Simulation summary

Calculations on the vapor-phase conversion of Pt(CH$_3$)$_2$(CO) into PtH(CH$_3$O)(CH$_3$)$_2$(CO) via CH$_3$OH oxidative addition with PBE0-D3(BJ)//ωB97X-D3(BJ) (remark: the same calculation in ωB97M-V missed its lab check on transition metals' reaction enthalpies; a species has a lower, rearranged form; the path may end in a higher isomer of the product) yield an enthalpy change of the reaction at 298 K of 49.7 kJ/mol.